the elementary step CH3CH2I* → CH2CH2I* + H* on the Ir(111) surface precovered by 2.5 Me-amd nm⁻² (1.61 nm² cell, Me-amd: N,N'-dimethylacetamidinate) was studied in optB88-vdW//rev-vdW-DF2 (remark: not checked against measurements), where its ΔE of reaction with adsorbates at infinite separation equals -0.20 eV.
Within rev-vdW-DF2, the reaction Rh(Cp)* + O* → Rh(cyclo[CCHCHCHCH])* + OH* on Rh(100) (remark: this method puts whole depositions too far uphill; an adsorbate's ring lies on the surface, and has nearly left its metal) is found to have a ΔE of reaction with adsorbates at infinite separation of -0.14 eV.
the elementary step N2* → 2N* on Ru(10-15) in the presence of 8.9 NH* per nm² (surface cell area 1.35 nm²) was studied in RPBE//rev-vdW-DF2 (remark: not checked against measurements; the layer rearranges into a higher form than its reference, and a lower one may exist), where its ΔE of reaction with adsorbates at infinite separation equals 0.96 eV.